First-principles data

With GFN1-xTB (tight binding), we obtain for In₅P₃As₂ in #160 a volume per atom of 27 A^3/atom. Calculations on NbO in #221 (ε_biax = +1% in the (001) plane) with GGA-PBEsol yield a lowest ω_opt(Γ) (< 0 if imaginary) of 151.7 cm^-1.